First-principles data

Calculations on KCr₂O₄ (potassium chromium oxide) in P2/m with r2SCAN yield a theoretical band gap E_g of 0.00 eV.